Simulation summary

1. gaseous Ba(Me-amd)2, Me-amd: N,N'-dimethylacetamidinato: PBE0-D3(BJ) total dipole moment 0.24 D, HOMO level -5.09 eV, calculated H-L gap 4.45 eV, E_ZPVE 681.5 kJ mol⁻¹, standard molar entropy at 298 K 599 J/(mol K), harmonic wavenumber of the strongest infrared band 1573 1/cm
2. gaseous SnH3(iPr): PBE0-D3(BJ) total dipole moment 1.02 D, HOMO level -7.46 eV, calculated H-L gap 7.19 eV, E_ZPVE 296.5 kJ mol⁻¹, standard molar entropy at 298 K 353 J/(mol K), harmonic wavenumber of the strongest infrared band 1921 1/cm
3. gaseous Sc(tBu)Cl2: PBE0-D3(BJ) total dipole moment 3.38 D, HOMO level -6.55 eV, calculated H-L gap 4.49 eV, E_ZPVE 317.8 kJ mol⁻¹, standard molar entropy at 298 K 435 J/(mol K), harmonic wavenumber of the strongest infrared band 463 1/cm
4. gaseous InCl2(OSiH3): PBE0-D3(BJ) total dipole moment 0.24 D, HOMO level -8.84 eV, calculated H-L gap 6.06 eV, E_ZPVE 81.5 kJ mol⁻¹, standard molar entropy at 298 K 405 J/(mol K), harmonic wavenumber of the strongest infrared band 971 1/cm